Computed values

formula, system, method, remark, incorporation energy (negative if favourable) [eV]
GaSb(110) clean surface, "reaction Bi (adatom) + Sb (top layer) → Bi (top layer) + Sb (adatom) (incorporation of an adatom), 1.58 nm² supercell", rev-vdW-DF2//r2SCAN+rVV10, not checked against measurements, 0.19